DFT results

When a Re-for-Mo substitution in 3R-MoS2 (R3m) is calculated with HSE06, the distance from the Re atom to its nearest neighbour, S (charge 0) is 2.35 Å and the displacement of the Re atom from the lattice site (charge 0) is 0.09 Å.